DFT results

crystal	symmetry	method	harmonic average of the effective mass of holes over crystal directions [m_e]
PbK₂GeO₄	C2	WC	3.970